DFT results

We ran r2SCAN meta-GGA on Zn5S3Se2 (R3m) and found that its effective mass of electrons is 0.17 m₀.

We ran PET-OMAD-S (machine-learned potential) on CaZnGe (P63/mmc) and found that its shear modulus (VRH average) is 41.42 GPa, its Young's modulus (Voigt–Reuss–Hill average) is 98.52 GPa, its stiffness matrix element C11 is 152.1 GPa, its stiffness matrix element C12 is 31.09 GPa, its stiffness matrix element C13 is 29.07 GPa and its stiffness matrix element C33 is 52.73 GPa.